DFT results

MS-B86bl gives PtNi5 (P-6m2) (+0.75% biaxial strain in the (0001) plane) (remark: doubtful: the cell isn't fully relaxed) a magnetic moment per atom of 0.72 μB per atom.

optB88-vdW gives Pb$_{2}$Fe$_{2}$OS$_{2}$F$_{2}$ (I4/mmm, No. 139) (on the lattice of Ba2Fe2OS2F2) a magnetic moment per atom of 0.88 μB per atom.

r²SCAN predicts that CaNi$_{4}$S$_{2}$O$_{6}$ (P$\bar{3}$m1, No. 164) has a magnetic moment per atom of 0.15 μB per atom.

v2-sregTM gives CdCoOS (P4/nmm, No. 129) a magnetic moment per atom of 0.20 μB per atom.

HSE gives Li$_{3}$CrMo$_{2}$O$_{6}$ (C2/m, No. 12) (remark: not the ground state; doubtful) a magnetic moment per atom of 0.08 μB per atom.

r2SCAN+SOC predicts that TiRhAl$_{2}$ (I4/mmm, No. 139) (at 4.5 GPa) has a magnetic moment per atom of 0.33 μB per atom.

HSE predicts that VGaO3 (R-3) has a magnetic moment per atom of 0.40 μB per atom.

PBEsol+SOC predicts that FeIr$_{2}$Rh (I$\bar{4}$m2, No. 119) has a magnetic moment per atom of 0.73 μB per atom.

GGA-PBEsol gives La$_{2}$AlNiO$_{6}$ (C2/m, No. 12) a magnetic moment per atom of 0.10 μB per atom.

HSE gives LiNiBr$_{4}$ (I$\bar{4}$, No. 82) (remark: not the ground state) a magnetic moment per atom of 0.50 μB per atom.

GGA-PBEsol gives Hf$_{8}$Co$_{2}$MgAg (I4/mmm, No. 139) a magnetic moment per atom of 0.05 μB per atom.

BLYP gives Co4PtNi (P6/mmm) (at 6 GPa) a magnetic moment per atom of 1.31 μB per atom.

r²SCAN gives Sr$_{2}$CoZnO$_{2}$Se$_{2}$ (P3m1, No. 156) (remark: not the ground state) a magnetic moment per atom of 0.38 μB per atom.

DFT-LDA gives V3S2Se4 (P-3m1) a magnetic moment per atom of 0.18 μB per atom.

vdW-DF-cx gives Ca$_{2}$VO$_{3}$ (Immm, No. 71) (-1.6% uniaxial strain along [010]) a magnetic moment per atom of 0.00 μB per atom.

rVV10 predicts that MnCo2In3 (P4/mmm) has a magnetic moment per atom of 0.41 μB per atom.

HSE predicts that Fe$_{7}$Al$_{2}$ (P$\bar{3}$m1, No. 164) (at 6 GPa) (remark: doubtful: the cell isn't fully relaxed) has a magnetic moment per atom of 2.08 μB per atom.

r²SCAN gives Ta6VCr2Co3 (Immm) (remark: doubtful) a magnetic moment per atom of 0.20 μB per atom.

r2SCAN-L gives Pd$_{4}$Ni (I4/mmm, No. 139) a magnetic moment per atom of 0.43 μB per atom.

r2SCAN+D3(BJ) predicts that SrVZnF$_{6}$ (P312, No. 149) has a magnetic moment per atom of 0.33 μB per atom.

When Ni3Al (Pm-3m) is measured, the saturation moment per atom is 0.0563 μB (magnetization measurement). revTPSS predicts that γ′-trinickel aluminide has a magnetic moment per atom of 0.20 μB per atom.

WC+U gives nickelous oxide (R$\bar{3}$m, No. 166) (-2.25% uniaxial strain along [11-20]) a magnetic moment per atom of 0.00 μB per atom.

r²SCAN predicts that VTa$_{5}$Pt$_{2}$ (P$\bar{4}$m2, No. 115) has a magnetic moment per atom of 0.12 μB per atom.

HSE predicts that FePtO3 (R-3) (remark: not the ground state) has a magnetic moment per atom of 0.00 μB per atom.